Task: estimate the PBEsol result for Bi on the Sn site (site 1 of 2) in Ni15Sn4Sb in No. 123 (25% Bi doping) (remark: doubtful: the average over energy may be far from the value at the Fermi level itself, and can even change the other way).
Answer: mean density of states in a window of roughly ±0.4 eV centred on EF 0.655 states/eV per atom

Task: estimate the r²SCAN+rVV10 result for a neutral Mo vacancy (next to 4 Se and 2 Te) in TaMoSe3Te in No. 25 (24-site supercell) (remark: doubtful: the cells may differ in a second way, such as a distortion that only some of them made, so their differences needn't come from the stated change).
Answer: mean density of states in a window of roughly ±0.4 eV centred on EF 0.393 states/eV per atom